r2SCAN molecular dynamics predicts that the recoil ejection of HfBr2 from the surface of rearranged form of bare monoclinic HfO2(001), then modified (O replaced by 2 Br: 2.8 per nm²) (kick along the outward normal to the group HfBr2 as a whole with ligands that it shared with its neighbours, which has 3 Hf-O and 2 Br-Hf bonds to the surface and whose Hf lies 2.47 Å below the highest atom, 1.06 nm² cell at 0 K, one trajectory after a recoil of 11.77 eV, the departing fragment being the kicked atoms with any ligands that hung on them, less any that have broken away) (remark: may be off, as the trajectory didn't conserve energy well) has an E⊥ of the departing fragment at 284.03 fs of 0.55 eV and an E⊥ of the departing fragment at 380.03 fs of 0.53 eV.

optB86b-vdW on r2SCAN geometries gives Ru migration by the vacancy mechanism in IrSi (space group Pnma) (on Ir's site, paired with a vacancy of Ir, axes b < a < c) (remark: not checked against measurements; an upper bound; activation energies built on it missed their lab check) an in-plane migration barrier, (100) plane of 2.59 eV, an upper bound on the migration barrier for three-dimensional diffusion of 2.90 eV and a maximum saddle-point energy of the dopant-moving jumps, with the lowest dopant–vacancy pair as zero of 2.52 eV.

ωB97M-V/SMD//B3LYP-D4 predicts that Zn–O cleavage by H3PO4(aq) in Zn(OH)(H2O)2–OIn(OH)2(H2O) (In, Ga, Zn or Sn oxide model cluster, e.g. for IGZO or ITO) (3 added explicit waters, c(etchant) = 1 mol/L, via initial addition of the new group to the metal) (remark: this method missed its lab check; a lower path may exist; the metal has fewer neighbors than in many solids, so may react far more easily than its film; the metal may hold too few waters; ωB97M-V's barriers on metals are below measured ones; forms with a further bridge, which can be much lower, were left out) has an in vacuo electronic energy contribution to the free energy of activation at 25 °C of 59.4 kJ mol⁻¹, a continuum solvation component of the Gibbs free energy barrier at 25 °C of -14.6 kJ mol⁻¹, a ΔZPVE term in ΔG‡ (25 °C) of -10.4 kJ mol⁻¹, a ΔH_therm contribution to ΔG‡(25 °C) of 0.9 kJ mol⁻¹ and a -TΔS term in the Gibbs free energy barrier at 25 °C of -2.6 kJ mol⁻¹.

PBE0-D3(BJ)//ωB97X-D3(BJ) predicts that the product complex of the gas-phase oxygen transfer Mo(CH2CHCHCH2)2 + N2O → MoO(CH2CHCHCH2)2 + N2 (spin multiplicity 3) (remark: not checked against measurements) has a relative enthalpy at 298 K (vs. separated reactants) of -253.1 kJ mol⁻¹.

HSE06 ΔSCF on r2SCAN+rVV10 geometries predicts that an O atom (bonded to C and Hf, and to Si of the surface) of intact adsorbed Hf(MeCp)2Me(OMe) on F/a-SiO2 at 4.1 F atoms nm⁻² (coverage 0.69 × 10¹⁴ cm⁻²) (remark: not checked against measurements; one small patch, and a learned potential made the glass; the surface is metastable, as it has a lower form; partly dissociated, with a bond stretched by over 18%) has a core-level O 1s binding-energy shift (relative to O bonded to C and Hf in gaseous Hf(MeCp)2Me(OMe)) of 2.26 eV.

TASK on r2SCAN geometries gives ZnSe (F-43m) with Al on 6.25% of the Zn sites (1.4×10²¹ cm⁻³) (periodic array of neutral dopants, at the undoped r2SCAN lattice, no spin-orbit coupling) (remark: not checked against measurements) an impurity potential seen by electrons 1.25 eV from EC at a crystal momentum transfer of 1.11 Å⁻¹ (rms matrix element × V_cell) of 8 eV Å³.

DD-r2SCAN predicts that As on Si's site next to S on C's site in 4H-SiC (space group P63mc) (in its lowest form at each charge) (remark: the pair may not be bound; its two charges lie on unlike sites or axes; not checked against measurements) has a triple donor level (3+/2+) above Ev of 1.42 eV, a dε(+3/+2)/dP, referenced to the VBM of 10 meV/GPa and a pressure coefficient of the (+3/+2) transition level relative to the conduction band, as depth below the CBM of -7 meV/GPa.

transition-state theory on rev-vdW-DF2//r2SCAN+rVV10 gives the reaction NH3(g) → NH2* + H* (dissociative adsorption; NH2 goes to the In rest atom and H to the In adatom) at an adatom and the nearest rest atom (bare In and bare In) on clean InN(0001)-(2×2) with In adatoms (1.30 nm² simulation cell) (remark: r2SCAN+rVV10 missed its lab check on barriers; the path was followed in a higher electronic state) a log10 of the rate constant in s⁻¹ from the adsorbed state at 400 °C of 3.2, a log10 of the rate constant in s⁻¹ from the adsorbed state at 550 °C of 4.9 and a log10 of the rate constant in s⁻¹ from the adsorbed state at 700 °C of 6.1.

harmonic transition-state theory on rev-vdW-DF2 gives the reaction NiCp(NO)* → Ni(cyclo[CCHCHCHCH])(NO)* + H* on Ni-terminated δ-Ni2Si(100) (axes b < a < c) precovered with 13.4 Si per nm² (periodic surface cell of 1.05 square nanometres) (remark: this method missed its lab check on clean surfaces' barriers; an adsorbed state may be short-lived; the surface itself rearranges; may be too fast, as any rise to the separated fragments isn't counted) a decadic logarithm of the forward rate coefficient in s⁻¹ at 200 °C of -4.8, a decadic logarithm of the forward rate coefficient in s⁻¹ at 300 °C of -1.8 and a decadic logarithm of the forward rate coefficient in s⁻¹ at 400 °C of 0.3.

DFT-r2SCAN gives Hf on Ga's site next to Li on Ga's site in β-Ga2O3 (space group C2/m) (in its lowest form at each charge) (remark: the supercell may bias an open shell's anisotropy; not checked against measurements) a lowest principal value of the elastic dipole tensor for q = +1, EF = E_VBM (positive = expansive) of 8.1 eV, an elastic dipole P_mid (intermediate eigenvalue, positive for outward expansion of the crystal), charge +1, EF = VBM of 11.0 eV and a largest eigenvalue of the defect force-dipole tensor at charge +1, with the Fermi level at the valence band edge (positive when the defect expands the lattice) of 11.8 eV.

DFT-HSE06 predicts that vanadium (V, which isn't a vacancy) on Zr's site in monoclinic ZrO2 (space group P21/c) (charge 0, spin 1/2, about C1 symmetry, nucleus: Zr with 7 O at 2.07 to 2.28 Å, 3.31 Å from the atom with the most spin) has a net spin within the atom's Voronoi cell of 0.003 electrons, a net s-electron spin within the atom's projector augmented-wave sphere of 0.001 electrons and an atomic d spin population ρd (PAW sphere) of 0.002 electrons.

r2SCAN+rVV10 predicts that the reaction Ga* + 3 F* + 2 Zn(C2H5)2(g) → Ga vacancy + GaF(C2H5)2(g) + 2 ZnF(C2H5)(g) at a top Ga atom (originally bonded to 5 F) on fivefold site of GaF3(01-12) (in-plane supercell area: 2.01 nm2) (remark: this method missed its lab check on which materials etch) has an overall reaction energy, normalised to the number of atoms removed of 3.87 eV.

LAK on r2SCAN geometries predicts that a hydroxyl's O at interstitial H (charge -1; with two electrons trapped on metals) in amorphous InGaZnO4 (cooled at 3 K/ps) (remark: such values missed their lab check; a learned potential made the glass; some sites may ionize in a larger cell; some sites aren't minima in HSE06; most sites include a lasting rearrangement of the glass; most sites are probably less stable than at charge +1) has an absolute value of C_Q(¹⁷O), averaged over 33 sites of 5.75 MHz, an unsigned ¹⁷O QCC (C_Q), min. over 33 sites of 3.33 MHz, a largest absolute ¹⁷O quadrupole coupling constant C_Q among 33 sites of 7.85 MHz, a standard deviation (1σ) of the magnitude of the ¹⁷O quadrupolar coupling constant C_Q over 33 sites of 1.12 MHz, a mean magnitude of the ¹⁷O quadrupolar coupling constant C_Q over the 4 sites coordinated by 1 Ga and 1 Zn of 6.16 MHz and a mean magnitude of the ¹⁷O quadrupolar coupling constant C_Q over the 4 sites coordinated by 2 In and 1 Zn of 5.17 MHz.

a mean-field microkinetic model on r2SCAN+rVV10//rev-vdW-DF2 (worse than guessing on published processes) predicts that thermal ALD of Co on Co(0001) from CoCp2, then O2, then CH3OH (doses: 10 Pa for 2 s then 100 Pa for 10 s then 100 Pa for 10 s, with 5 s purges) (remark: this model missed its lab check; the model has no sink for the precursor's carbon, so any that stays limits growth; saturation is unsure, as dense layers rebuild the surface; no growth of Co, with solid Co3O4 favoured; that may be false, as this functional puts deposition too far uphill) has a net GPC (Co, 100 °C) of 0.00 atoms/nm².

harmonic transition-state theory on rev-vdW-DF2 predicts that the reaction ScCp3* → ScCp2* + (Cp)* on Al/Sc-terminated Al3Sc(111) precovered with 2.5 CH3CH(CH2)CH3 per nm² (periodic surface cell of 2.03 square nanometres) (remark: this method missed its lab check on clean surfaces' barriers; the barrier may be too high, as the path starts above the reactants' lowest state; any barrier to entering the layer is left out; only an estimate, as no saddle converged; may be too fast, as any rise to the separated fragments isn't counted) has a common logarithm of the reaction probability per surface collision from the gas phase at 300 °C, layer blocking not included of 0.0.

ωB97M-V/SMD//B3LYP-D4 gives acid hydrolysis of the Si–N bond in the silicon nitride cluster model Si(NH2)3-NH2 by H3O⁺ in aqueous solution (associative pathway, 2 additional explicit waters, etchant concentration 1 mol/L) (remark: this method missed its lab check) a relative electronic energy of the product complex (separated reactants set to zero) of -220.4 kJ mol⁻¹.